Computed values

We ran r²SCAN on InAl3N4 [Pm, No. 6] and found that its formation energy per atom is -1.18 eV atom⁻¹.

We ran r²SCAN on Li2BaO2 [I4/mcm, No. 140] and found that its formation energy per atom is -2.21 eV atom⁻¹.

When RbBaNi4As4 [P4/mmm] is calculated with GGA-PBE, the formation energy per atom is -0.52 eV atom⁻¹.

When TmAgS2 [I41md, No. 109] is calculated with r²SCAN, the formation energy per atom is -1.55 eV atom⁻¹.